Calculated properties

hexagonal platinum disulfide (#186), 2D form, 1 layer / sX-LDA / share of 589 nm light that the free film absorbs: 0.147 % / share of 193 nm light that the free film absorbs: 3.565 %